{"compound": "zinc-blende SiGe", "system": "(F_i–O_i) defect complex, an ordered alloy, charge -1, Cs symmetry, local vibrational mode: the 4th highest of 7 found about its light atoms, mostly of atoms other than the defect's O and F", "method": "r2SCAN", "remark": "the defect has a further local mode, which wasn't calculated", "isotope shift of the harmonic wavenumber (³⁰Si in place of ²⁸Si at a Si 1.63 Å from the defect's O) [cm-1]": -10.9}
{"compound": "O vacancy with added H near the interface of orthorhombic Hf0.5Zr0.5O2(100) on amorphous SiO2", "system": "0.7 Å into the orthorhombic Hf0.5Zr0.5O2 from interface 1", "method": "HSE06", "remark": "one site in one model; this method missed its lab check", "isotropic Zr-91 hyperfine coupling of the atom with the most spin (charge state 0) [MHz]": 102.8}
{"compound": "monoclinic hafnium oxide", "space_group": "P21/c", "system": "Hf_i center, in its lowest form at each charge", "method": "HSEsol", "remark": "a doubtful state; not checked against measurements", "lowest principal value of the elastic dipole (positive if it expands the crystal) (charge +4, Fermi level at the valence band top) [eV]": 12.8, "middle principal value of the elastic dipole (positive if it expands the crystal) (charge +4, Fermi level at the valence band top) [eV]": 25.1, "highest principal value of the elastic dipole (positive if it expands the crystal) (charge +4, Fermi level at the valence band top) [eV]": 34.3}
{"compound": "OH-terminated amorphous Ta2O5 (4.7 OH nm⁻²)", "system": "reaction Ru(tmm)(CO)3 → Ru(tmm)(CO)2* + CO (Ru(tmm)(CO)3 = tricarbonyl(trimethylenemethane)ruthenium) at a full inhibitor layer of bis(dimethylamino)dimethylsilane (bound by SiMe2(NMe2)2 + H* → SiC4H12N* + C2H7N; 3.1 per nm²), 1.27 nm² cell, gas at 10 Pa", "method": "transition-state theory on r²SCAN+rVV10", "remark": "not checked against measurements; from a constrained structure, not a true saddle; one patch of a glass that a learned potential made; the slab has a lower form; with estimated vibrations", "log10 of the prefactor of the reaction from the adsorbed state in s⁻¹ (250 °C)": 12.8, "log10 of the rate constant of the reaction from the adsorbed state in s⁻¹ (250 °C)": -28.3}
{"compound": "gas-phase reaction [Ga(NCO)3]2 → 2 Ga(NCO)3", "method": "CCSD(T)//PBE0-D3(BJ)", "remark": "not checked against measurements", "dissociation enthalpy at 298 K [kJ/mol]": 160.3}
{"compound": "hexagonal AlN (aluminum nitride)", "space_group": "P63mc", "system": "primary N recoil, wurtzite structure, bonded to 4 Al, 192-atom cell at 0 K, kicked about 3° off [000-1], 3° from pointing at a bonded neighbour, on a line that passes 0.1 Å from the Al atom 1.9 Å ahead", "method": "r²SCAN molecular dynamics", "farthest excursion of the struck atom (after a recoil of 106 eV) [Å]": 2.19, "farthest excursion of the struck atom (after a recoil of 117 eV) [Å]": 2.19, "farthest excursion of the struck atom (after a recoil of 128 eV) [Å]": 1.82}
{"compound": "reactant complex of the gas-phase reaction Al(CH3CH(CH3)O)(CH3)2 + SiH3OH → Al(OSiH3)(CH3)2 + CH3CH(CH3)OH", "system": "singlet; second reactant: a molecular model of a lone silanol, in its smallest model; surface modeled: silica", "method": "ωB97M-V//ωB97X-D3(BJ)", "remark": "not checked against measurements", "enthalpy at 298 K relative to the separated reactants [kJ/mol]": -72.7}
{"compound": "the reaction NHN* → NH* + N* on W(110)", "method": "harmonic transition-state theory on rev-vdW-DF2", "remark": "this method missed its lab check on barriers", "log10 of the forward rate constant in s⁻¹ (200 °C)": 11.7, "log10 of the forward rate constant in s⁻¹ (300 °C)": 12.0, "log10 of the forward rate constant in s⁻¹ (400 °C)": 12.2, "log10 of the backward rate constant in s⁻¹ (300 °C, per site at unit coverages)": -8.7}
{"compound": "dissociative electron attachment to gas-phase PO2(OH) yielding O⁻ and PO(OH)", "method": "PBE0-D3(BJ)//ωB97X-D3(BJ)", "remark": "not checked against measurements", "thermochemical threshold energy at 0 K [eV]": 3.55}
{"compound": "substitutional Ge on the Ni site 0.7 Å below the Ni-terminated δ-Ni2Si(100) surface", "system": "axes b < a < c, Ge relaxes off the site", "method": "r²SCAN+rVV10 on rescaled rev-vdW-DF2 geometries", "remark": "the same calculation in rev-vdW-DF2 missed its lab check on pure metals; reference state: a host atom moved far off its site", "segregation energy (from the like site 3.8 Å deep, negative if this site is favored) [eV]": -1.34}
{"compound": "amorphous HfO2 between Pt(111) electrodes", "system": "Hf atom (bonded to 7 O at 2.07 to 2.37 Å; 5.5 Å into the amorphous HfO2 from the electrode's outer plane) in a stack", "method": "LAK ΔSCF on r²SCAN geometries", "remark": "atoms' shifts narrowly missed their lab check; one small model of the interface; the stack has a lower, rebuilt form; the oxide's binding energies are probably too high", "difference of the Hf 4f binding energy from that of gaseous HfF4 (the solid's counted from the Fermi level, and the gas's from the vacuum level) [eV]": -8.93}
{"compound": "bare Rh(111)", "system": "reaction H2 → H* + H*, 0.99 nm² cell, gas at 10 Pa", "method": "transition-state theory on r²SCAN+rVV10", "remark": "this method missed its lab check on barriers; assumes that the H is carried off; no saddle was found; r2SCAN+rVV10's magnetism here may be an artefact; the adsorbed molecule has a nearly broken bond", "log10 of the net rate per site in s⁻¹, ignoring competing reactions (150 °C)": 5.3, "log10 of the net rate per site in s⁻¹, ignoring competing reactions (250 °C)": 5.2, "log10 of the net rate per site in s⁻¹, ignoring competing reactions (350 °C)": 5.2, "log10 of the net rate per site in s⁻¹, ignoring competing reactions (450 °C)": 5.1}
{"compound": "one Ca atom on free-standing monolayer 1H-MoS2 with one Mo vacancy", "method": "r²SCAN+rVV10", "remark": "this method missed its lab check", "binding energy (at its deepest site, against the free atom, positive if bound) [eV]": 6.78, "energy relative to the free atom (at the transition state for passing through) [eV]": -5.05, "energy relative to bulk Ca (at its deepest site) [eV]": -4.54, "energy relative to bulk Ca (at the transition state for passing through) [eV]": -2.81, "energy relative to an adatom on the pristine sheet (at its deepest site) [eV]": -5.01, "energy relative to an adatom on the pristine sheet (at the transition state for passing through) [eV]": -3.29}
{"compound": "alpha-Al2O3", "space_group": "R-3c", "system": "Si on Al's site next to interstitial H, charge 0, C1 symmetry, local vibrational mode: the highest of 3, mainly a stretch of Si-H", "method": "r2SCAN", "remark": "the structure may be metastable in r2SCAN", "isotope shift of the harmonic wavenumber (D in place of the defect's H) [cm-1]": -778.8, "harmonic H/D wavenumber ratio (D in place of the defect's H)": 1.391, "isotope shift of the harmonic wavenumber (³⁰Si in place of ²⁸Si at the defect's Si) [cm-1]": -2.7}
{"compound": "Si3N4 on the polar faces of GaN", "system": "Si atom (bonded to 3 N at 1.68 to 1.72 Å and 1 Si at 2.33 Å; 4.0 Å from the defect's centre; 2.3 Å into the amorphous Si3N4 from the interface at the N face (000-1) of GaN) at an N vacancy (charge -1; 5.5 Å into the amorphous Si3N4 from the interface at the Ga face (0001) of GaN) in a stack", "method": "PBEsol ΔSCF on HSE06 geometries", "remark": "atoms' shifts narrowly missed their lab check; one small model of the interface; includes a wider rearrangement of the stack; atoms move off their sites; a bond of the stack has broken; the frozen core made Si's shifts 12% too large in test molecules", "core-level Si 2p binding-energy shift (relative to the same atom without the defect) [eV]": -1.43, "initial-state part of the Si 2p shift (relative to the same atom without the defect) [eV]": -1.27, "final-state (screening) part of the Si 2p shift (relative to the same atom without the defect) [eV]": -0.16}
{"compound": "cubic GaAs (gallium arsenide)", "space_group": "F-43m", "system": "magnesium on the gallium sublattice at the Ga-core 30° Shockley partial dislocation, Burgers vector 1/6⟨112⟩, line along ⟨110⟩, glide plane (111), core structure: glide set, with its core atoms paired along the line, one defect per 16.0 Å of line", "method": "r2SCAN", "remark": "this method missed its lab check in Si; includes the potential of a charged line, which depends on the cell", "binding energy to the dislocation (positive if they attract, charge -1) [eV]": 0.23}
{"compound": "borophosphosilicate glass (BPSG) with 3 B and 2 P atoms per 14 Si atoms (Si28B6P4O75 cell)", "system": "reaction B-O + HF → B-F + H-O of one molecule with one B-O bond, at one 1.36 Å bond picked for a low transition state, with the attacked B bonded to 3 O, and the leaving O to 1 B and 1 Si at an angle of 139° to the bond", "method": "r²SCAN+rVV10", "remark": "the glass is a bond-switching model", "calculated gap of the cell at Γ (before the molecule comes) [eV]": 5.78, "calculated gap of the cell at Γ (with the molecule beside it, before it reacts) [eV]": 5.77}
{"compound": "bare Mo(110) surface", "system": "reaction [C4H9S]* + Mo(PhEt)2 → [C4H9S]Mo(PhEt)* + PhEt (Mo(PhEt)2 = bis(ethylbenzene)molybdenum) at a full inhibitor layer of butanethiol (bound by BuSH → C4H9S* + ½ H2; 5.9 per nm²), less one molecule per cell,, 1.54 nm² cell, gas at 10 Pa", "method": "transition-state theory on r²SCAN+rVV10", "remark": "not checked against measurements; from a constrained structure, not a true saddle; its electronic state is in doubt; with estimated vibrations", "log10 of the prefactor of the reaction from the adsorbed state in s⁻¹ (250 °C)": 12.5, "log10 of the rate constant of the reaction from the adsorbed state in s⁻¹ (250 °C)": -38.5}
{"compound": "the first intermediate in the aqueous cleavage of the Si-N bond of Si(NH2)2(OH)-NHSiH3 (a cluster model of silicon nitride) by water (helped by acetic acid)", "system": "3 further explicit waters, etchant at 1 mol/L, associative path; at this point: adduct", "method": "B3LYP-D4/C-PCM", "Si-N distance (bond to the leaving group) [Å]": 1.731}
{"compound": "the Σ25 (430)[001] symmetric tilt grain boundary in diamond-cubic Si", "method": "HSE06", "remark": "from thin grains and few k-points, so it can be tenths of an eV off; may depend on the cell's size", "calculated band gap [eV]": 1.09, "highest occupied level relative to the bulk valence band maximum [eV]": 0.13, "lowest empty level relative to the bulk conduction band minimum [eV]": 0.08}
{"compound": "monoclinic (P21/c) ZrO2 with Ba on 9.38% of the cation sites and compensating vacancies on 4.69% of the O sites", "system": "stress-free, one quasi-random Zr29Ba3O61 cell", "method": "r²SCAN+rVV10", "monoclinic angle [degrees]": 97.8, "volume per cation site [Å³]": 36.12}
{"compound": "Mg+Ta co-substituted GaN in the zinc blende structure (cation site fractions: Mg 25%, Ta 12.5%)", "system": "stress-free, one quasi-random Ga30Mg12Ta6N48 cell", "method": "LDA", "remark": "not checked against measurements", "energy relative to the wurtzite phase [meV per formula unit]": 57.7}
{"compound": "the reaction Co(PF3)* → Co* + PF3* on Co(0001)", "method": "optB88-vdW//rev-vdW-DF2", "remark": "this method puts whole depositions too far uphill; a bond is so stretched that an adsorbate may be little more than its pieces; a ligand is bound by another atom than usual", "reaction energy (each species adsorbed separately) [eV]": -0.09}
{"compound": "gaseous Ni(N2)⁻", "system": "doublet, in loosely held pieces, anion of: (dinitrogen)nickel", "method": "ωB97X-D3(BJ)", "shortest Ni-N distance [Å]": 4.736}
{"compound": "a-InGaZnO4", "system": "O atom (bonded to 2 In and 1 Ga; 1.77 Å from the defect) at an O vacancy holding one H (charge -1; as H on metal; the missing O was bonded to 3 In; nearest metals In at 1.9 Å, In at 2.0 Å, In at 2.2 Å, Zn at 3.0 Å and In at 3.1 Å)", "method": "LAK on r²SCAN geometries", "remark": "such values missed their lab check; a learned potential made the glass; it may ionize in a larger cell; metals trap two of the electrons, and in HSE06 such forms are almost never as stable as charge +1", "quadrupole coupling C_Q of ¹⁷O [MHz]": -3.60}
{"compound": "OH-terminated amorphous SiO2 (4.1 OH nm⁻²)", "system": "reaction O-H* + MoCl5 → O-MoCl4* + HCl at a full inhibitor layer of trimethoxy(propyl)silane (bound by Si(nPr)(OMe)3 + H* → SiC5H13O2* + CH4O; 2.8 per nm²), 1.45 nm² cell", "method": "rev-vdW-DF2//r²SCAN+rVV10", "remark": "not checked against measurements; one patch of a glass that a learned potential made; the slab has a lower form", "reaction energy (from the separated reactants to the separated products) [eV]": 1.78}
{"compound": "gaseous TaCl5(AsH3)", "system": "name: (arsine)pentachlorotantalum", "method": "ωB97M-V without VV10//ωB97X-D3(BJ)", "remark": "not checked against measurements", "mean static electronic polarizability [Å³]": 22.5}
{"compound": "Σ73 (830)[001] symmetric tilt grain boundary in fcc Cu", "method": "r2SCAN", "remark": "this method missed its lab check", "grain boundary energy [J/m²]": 1.052, "excess volume per area [Å]": 0.32}
{"compound": "amorphous indium gallium zinc oxide with an atomic ratio of In:Ga:Zn = 3:2:1", "system": "In atom (bonded to 6 O at 2.05 to 2.44 Å), defect-free, quenched sample 2", "method": "r2SCAN", "remark": "such values missed their lab check, which had only other elements; a learned potential made the glass; the sign means little, as η is near 1", "quadrupole coupling C_Q of ¹¹⁵In [MHz]": 326, "field-gradient asymmetry η": 0.90}
{"compound": "attack of OH⁻, accompanied by N(CH3)4⁺, that cleaves the Si–O bond of Si(OSiH3)2(OH)-OSiH3 (a molecular model of SiO2) in water", "system": "3 further explicit waters, etchant at 1 mol/L, its parts already together, associative path", "method": "r²SCAN-D4/SMD//B3LYP-D4", "remark": "this method missed its lab check", "Gibbs energy of the reactant complex relative to the separated reactants (25 °C) [kJ/mol]": -27.4, "Gibbs energy of the first transition state relative to the separated reactants (Si-O forms and H transfer, 25 °C) [kJ/mol]": 38.1, "Gibbs energy of the intermediate relative to the separated reactants (adduct, 25 °C) [kJ/mol]": -5.3, "Gibbs energy of the second transition state relative to the separated reactants (Si-O breaks, 25 °C) [kJ/mol]": 14.2, "Gibbs energy of the product complex relative to the separated reactants (25 °C) [kJ/mol]": -23.8}
{"compound": "wurtzite ZnO", "space_group": "P63mc", "system": "interstitial H next to interstitial H, charge 0, C3v symmetry, local vibrational mode: the 3rd highest of 3, mainly a rattling of the whole H2 molecule", "method": "RPBE at r²SCAN's lattice", "harmonic wavenumber [cm-1]": 710}
{"compound": "layered hexagonal GaN alloyed with Nd (4.17% of the cation sublattice), flat layers imposed", "system": "stress-free, one quasi-random Ga46Nd2N48 cell", "method": "r²SCAN+rVV10", "mean Bader charge of Ga [e]": 1.69, "mean Bader charge of Nd [e]": 1.88, "mean Bader charge of N [e]": -1.70}